* CaPb₃ intermetallic [Pm3̄m, cubic], crystal structure from r2SCAN: r²SCAN + Boltzmann transport with a constant mean free path (remark: not checked against measurements; the lattice has imaginary phonons at 295 K in one or more functionals) three-axis average of the transverse orbital MR at a field-mean free path product of 100 T nm 7.6 %, three-axis average of the transverse orbital MR at a field-mean free path product of 1000 T nm 140 %, ordinary (orbital) longitudinal magnetoresistance averaged over three axes at a field–mean-free-path product of 100 T nm 2.2 %, ordinary (orbital) longitudinal magnetoresistance averaged over three axes at a field–mean-free-path product of 1000 T nm 18 %
* gallium arsenide GaAs [F4̄3m, cubic], C_Ga substitutional defect at a 30° Shockley partial with Ga core, Burgers vector 1/6⟨112⟩, line along ⟨110⟩, glide plane (111), core structure: glide set, with its core atoms paired along the line, one defect per 16.0 Å of line: r²SCAN distance between C and its closest neighboring atom at the core, charge +1 2.04 Å, q_Löwdin(C) at the dislocation core, defect charge q = +1 -0.54 e, distance of the lowest-energy site from the dislocation core centre, charge state +1 0.8 Å, excess Voronoi volume of its most stable site in the clean dislocation core, for charge state +1 -0.4 %
* amorphous HfO2 and amorphous SiO2 between TiN(001) electrodes with 1.7 more O per nm², O atom (bonded to 1 Si at 1.65 Å and 2 Hf at 2.12 to 2.35 Å; bonded to the added Si; 4.4 Å into the amorphous HfO2 from the electrode's outer plane) at Si on Hf's site (3.4 Å into the amorphous HfO2 from the electrode's outer plane) in a stack: LAK ΔSCF on r²SCAN geometries (remark: atoms' shifts narrowly missed their lab check; one small model of the interface; includes a wider rearrangement of the stack) O 1s binding energy shift with respect to the same atom without the defect 1.16 eV
* 2H-AlN, lanthanum-for-aluminum substitution (LaAl), charge state 0, defect concentration 1×10²⁰ cm⁻³, orientational average: r²SCAN + T-matrix and Boltzmann transport (remark: this method missed its lab check) κL at 200 K 134 W/m·K, κL at 400 K 89.5 W/m·K, κL at 600 K 67.5 W/m·K
* AlN in the NaCl (B1) structure containing 25% magnesium and 8.33% molybdenum on the metal sites, fully relaxed Al₃₂Mg₁₂Mo₄N₄₈ supercell, one special quasi-random structure: r²SCAN+rVV10 average AIM (Bader) charge of Al 2.53 e, average AIM (Bader) charge of Mg 1.71 e, average AIM (Bader) charge of Mo 2.36 e, average AIM (Bader) charge of N -2.31 e
* SiGe (F-43m) at a substitutional Ga doping level of 3.7×10²⁰ cm⁻³ (Ge-site dopant fraction x = 1.56%), ordered-alloy model, periodic arrangement of neutral dopant atoms, cell size and shape as in the undoped r2SCAN bulk: r²SCAN (remark: the same calculation in HSE06 missed its lab check) Δm*_opt/m*_opt due to SOC (undoped host, rigid bands, same p) 14 %
* rutile TiO2 with 1 Sr for Ti and 2 interstitial H in 8 formula units, lowest arrangement found, stress-free, space group Cm: DD-PBE0 on r²SCAN+rVV10 geometries (remark: not checked against measurements; the rutile cell is partly reconstructed) calculated E_gap 4.20 eV
* acid ionization [Ti(C₆H₅O₇)(OH)(H₂O)₂](aq) ⇌ H⁺(aq) + [Ti(C₆H₅O₇)(OH)₂(H₂O)]⁻(aq), ligand, in any protonation state: citrate: ωB97M-V/C-PCM//B3LYP-D4 with no outer waters and a literature proton hydration energy (remark: the same calculation in ωB97M-V/SMD missed its lab check) pK_a at 25 °C -1.1
* amorphous SiO₂ surface bearing 4.1 OH groups per nm², MoO2Cl2 adsorbed on a full inhibitor layer of butylphosphonic acid (bound by BuPO3H2 + OH* → PC4H10O3* + H2O; 3.4 per nm²), less one molecule per cell,, 1.45 nm² slab cell, gas phase at 10 Pa: transition-state theory on optB88-vdW//r²SCAN+rVV10 (remark: not checked against measurements; one patch of a glass that a learned potential made; the slab has a lower form; with estimated vibrations) common logarithm of the fraction of sites occupied by the intact molecule at equilibrium at 400 °C, disregarding reactions -4.3
* amorphous Si3N4 with 4.3 NH2 and 4.3 NH per nm², reaction N-H* + SiH2(NEt2)2 → N-SiH(NEt2)2* + H2 (SiH2(NEt2)2 = bis(diethylamino)silane), 2.33 nm² cell, gas at 10 Pa: transition-state theory on ωB97M-V//r²SCAN+rVV10 (remark: r2SCAN+rVV10 missed its lab check on sticking probabilities; its edge-sharing tetrahedra may be unusually reactive; one patch of a glass that a learned potential made; the slab has a lower form; with estimated vibrations) log10(r_net / s⁻¹) per site at 150 °C, competing reactions neglected -10.0, log10(r_net / s⁻¹) per site at 250 °C, competing reactions neglected -8.7, log10(r_net / s⁻¹) per site at 350 °C, competing reactions neglected -7.7, log10(r_net / s⁻¹) per site at 450 °C, competing reactions neglected -7.0
* gas-phase dissociative electron attachment e⁻ + c-C4F7 → C4F6 (SMILES FC1(F)[C]C(F)(F)C1(F)F) + F⁻, parent molecule: heptafluorocyclobutyl radical: PBE0-D3(BJ)//ωB97X-D3(BJ) (remark: not checked against measurements) Eth (thermochemical, 0 K) 2.01 eV
* He–La pair (neutral atoms, isolated), lowest-lying state found, measured from the free-atom dissociation limit: scalar-relativistic ωB97M-V (remark: not checked against measurements) potential energy of interaction with the atoms 2.4 Å apart 0.239 eV, potential energy of interaction with the atoms 2.6 Å apart 0.183 eV, potential energy of interaction with the atoms 2.8 Å apart 0.147 eV, potential energy of interaction with the atoms 3 Å apart 0.115 eV, potential energy of interaction with the atoms 3.25 Å apart 0.079 eV
* step Al(acac)Cl₂_ad → Al(acac)Cl_ad + Cl_ad on the Al/Rh-terminated RhAl(110) slab, acac: acetylacetonate: harmonic transition-state theory on optB88-vdW//rev-vdW-DF2 (remark: the same calculation in rev-vdW-DF2 missed its lab check on barriers) log10 of the rate constant of the forward reaction in s⁻¹ at 200 °C 8.1, log10 of the rate constant of the forward reaction in s⁻¹ at 300 °C 8.9, log10 of the rate constant of the forward reaction in s⁻¹ at 400 °C 9.5, common logarithm of the rate constant of the back reaction in s⁻¹ per site, at 300 °C and unit coverages 6.7, log10 γ at 300 °C, γ = reaction probability per gas-surface collision 0.0
* self-trapped holes (peroxide, charge state +2) in amorphous In-Zn-O (In:Zn = 5:1), on atoms within a few Å of an O site at the top of the valence band, originally bonded to Zn at 1.94 Å, In at 2.08 Å, In at 2.11 Å, Zn at 2.18 Å: HISS (remark: a learned potential made the glass; not checked against measurements, and a related check on crystals missed; one site in one model) (+2/0) CTL below the CBM 1.33 eV, (+2/0) CTL above the VBM 1.50 eV
* H₂SO₄-promoted Si–N hydrolysis of the silicon nitride model cluster Si(NH₂)₂(OH)-NHSiH₃ in water, microsolvated by 3 additional H2O, c(preassociated etchant) = 1 mol/L, associative path: ωB97M-V/C-PCM//B3LYP-D4 (remark: this method missed its lab check; in ωB97M-V/SMD it lies below a neighboring minimum, so is no barrier from that side) Gibbs energy ΔG of transition state 2 (transfer of hydrogen) relative to the infinitely separated reactants at 25 °C -60.9 kJ/mol, free energy of the H-transfer transition state TS4 relative to the isolated reactants at 25 °C -51.3 kJ/mol
* reaction Al(CH3CH(CH2)CH3)3(g) + Ir(acac)(CO)2(g) → IrAl(s) + CH3C(O)CHCCH2(g) + 2 CH3C(CH2)CH3(g) + CH3CCH(g) + 3 CO(g) + 4 H2(g), acac: acetylacetonate: optB88-vdW//rev-vdW-DF2 (remark: this method missed its lab check, putting depositions too far uphill) ΔE_elec of reaction 7.56 eV, Gibbs free energy change at 200 °C for gaseous reactants and products each at 1 bar 0.01 eV, Gibbs free energy change at 300 °C for gaseous reactants and products each at 1 bar -1.30 eV, Gibbs free energy change at 400 °C for gaseous reactants and products each at 1 bar -2.62 eV
* B2 NiAl [Pm-3m]: RPBE (remark: not checked against measurements) resistivity–mean free path product, constant-λ approximation 7.51 ×10⁻¹⁶ Ω m²
* 4H-SiC, silicon-on-carbon antisite defect next to a fluorine interstitial defect (Si_C–Fᵢ), 4H polytype, charge +1, Cs symmetry, atom: the defect's Si, with 1 F and 3 Si as neighbours: r²SCAN largest wavenumber from the one-atom partial Hessian (rest of the lattice frozen) 577 cm-1, Einstein wavenumber along the intermediate principal axis (all other atoms fixed) 554 cm-1, lowest principal Einstein frequency of the atom with the rest of the lattice held fixed 458 cm-1
* elementary step *BO → *B + *O on the Si-terminated (101̄2) surface of NbSi₂: optB88-vdW//rev-vdW-DF2 (remark: the same calculation in rev-vdW-DF2 missed its lab check) intrinsic activation energy of the surface step, from the adsorbed reactant 0.62 eV
* reaction NO* → N* + O* on Ni/Si-terminated NiSi(010) (axes b < a < c): RPBE//rev-vdW-DF2 intrinsic activation energy of the surface step, from the adsorbed reactant 0.21 eV
* c-Si, boron on a lattice site next to a nickel interstitial defect (B_Si–Niᵢ), lowest formation energy configuration for each q: HSE06 (0/-1) CTL above the VBM 0.54 eV, pressure coefficient of ε(0/-1) − EV -17 meV/GPa, rate of change with pressure of EC − ET for the (0/-1) level -1 meV/GPa
* low-density amorphous structure of InGaZnO₄ at 5.53 grams per cubic centimetre, H atom (neighbours Ga at 1.58 Å (which has 3 O), In at 2.28 Å (5 O); nearest O at 2.66 and 2.66 Å) at an O vacancy holding two H (charge 0; as two H on metals; the missing O was bonded to 1 In and 2 Ga; nearest metals Ga at 1.6 Å, In at 2.2 Å, Ga at 2.5 Å, Zn at 2.9 Å and Ga at 3.6 Å): LAK on r²SCAN geometries (remark: such values missed their lab check, which had only other elements; a learned potential made the glass) ²H C_Q 0.073 MHz, quadrupolar asymmetry parameter ηQ 0.16
* breaking of the silicon-silicon bond in SiH₂(SiH₃)-SiH₃ (a molecular model of silicon) by the F⁻ ion in water, no further explicit waters, etchant at 1 mol/L: r²SCAN-D4/SMD//B3LYP-D4 (remark: this method missed its lab check; with so few waters the separated reactants lie too high, so the etchant seems too reactive) Gibbs free energy of the reactant complex relative to the separated reactants at 25 °C 14.6 kJ/mol, ΔGPC relative to isolated reactants (T = 25 °C) 15.7 kJ/mol
* atomic N adsorbed on bare C54-TiSi2(001), θ = 0.64 nm⁻²: rev-vdW-DF2 (remark: not checked against measurements; may include a relaxation of the slab itself; the thin slab distorts; the surface is metastable, as it has a lower form) adsorption energy (negative if bound) -6.87 eV, ΔE_ads relative to ½ N₂(g) -1.71 eV
* S at the Σ5 (310)[001] symmetric tilt grain boundary of Rh (fcc), interstitial dopant, areal concentration 4.38×10¹⁸ m⁻²: PBEsol + Landauer transport (remark: the same calculation in r2SCAN missed its lab check on pure metals' clean boundaries; the solute changed the boundary's structure; may not be converged) solute-induced increase in specific grain boundary resistance 0.096 fΩ m², ASR (area-specific resistance) 0.639 fΩ m², mean electron reflection probability 60.0 %, areal Landauer conductance 0.9389 ×10¹⁵ S/m²
* gas-phase reaction MnCp(CO)2(CNMe) → MnCp(CO)(CNMe) + CO, CNMe: methyl isocyanide: CCSD(T)//PBE0-D3(BJ) bond dissociation enthalpy at 298 K 214.4 kJ/mol
* Al(CH3)Br2 adsorbed on Mo(111): rev-vdW-DF2 ΔZPE_ads -0.01 eV, net atoms-in-molecules (AIM) charge of the adsorbate -0.46 e, ΔWF on adsorption, 1.2 nm² per adsorbate 0.07 eV, highest harmonic vibrational frequency of the adsorbate 2986 cm-1
* AlH(CH₃) adsorbed on the Al-terminated Al₃Ti(110) surface: RPBE//rev-vdW-DF2 (remark: the same calculation in rev-vdW-DF2 missed its lab check) formation energy using bulk aluminum and the gas-phase CH₄ molecule as references 0.16 eV
* Lu2Pd2In [P4/mbm], r2SCAN structure: PBEsol + Boltzmann transport with a constant mean free path (remark: the same calculation in r2SCAN missed its lab check) 1/(e·abs(mean RH)) at 295 K 10.5 ×10²² cm⁻³, μH/λ at 295 K (mean free path λ in nm) 0.328 cm² V⁻¹ s⁻¹
* C substituting for Si at the coincidence interface of tetragonal WSi2(110) with Si-terminated 3C-SiC(111), Si replaced by a solute atom 0.5 Å from the interface, coverage one solute per 0.71 nm², 4 and 9 surface cells matched, relative rotation 0.2°, SiC strained -1.7% and -2.5%: r²SCAN (remark: not checked against measurements; an idealized interface, with no sites tried inside the SiC; it has split into two defects; the solute relaxes over 1 Å off that site) energy of the segregated solute minus that of the solute on a substitutional site in bulk WSi₂ -1.95 eV
* Σ51 (772)[1-10] symmetric tilt grain boundary in bcc W: r²SCAN (remark: this method missed its lab check) grain-boundary energy γGB 2.699 J m⁻², area-normalised excess volume 0.32 Å
* wurtzite BeO, fluorine-for-oxygen substitution (FO): DD-RSH-CAM (remark: the carriers may be the host's own; a further charge may be stable; this method missed its lab check) maximum stable charge state, q_max 1 e, minimum stable charge state -1 e